Simulation summary

Compound & Case & Theory & Remark & d$_{min}$(W–W) [angstrom] & Longest W–W bond [angstrom] & W(surface)-N(adsorbate) bond distance [angstrom] \\
\hline
clean W(110) & surface W atom (bonded to 10 W, and to N of the adsorbate; 0.1 Å above the adsorbate-free surface's top heavy atom; one of 3 alike) beside intact adsorbed N2O, adsorbed at a surface density of 0.88 × 10¹⁴ per cm² & r2SCAN+rVV10 & at best metastable, as a reacted form is lower & 2.68 & 3.21 & 2.17 \\